Computed values

AlB2-type MgB2 was studied in DFT (LDA), where its density of states within about 0.2 eV of the Fermi level equals 0.230 states/eV per atom and its mean Fermi velocity equals 8.489 10⁵ m/s.